First-principles data

[r2SCAN meta-GGA] RuSn2 (I4/mcm), (100) surface, 6.4 Å film: density of states within about 0.2 eV of the Fermi level = 0.302 states/eV per atom
[r2SCAN meta-GGA] Ga4Mn5V(110) surface (P4/mmm), 6.0 Å film (remark: doubtful): density of states within about 0.2 eV of the Fermi level = 0.579 states/eV per atom, spin polarisation near the Fermi level = -36.46 %, largest spin moment on one atom = 3.607 μB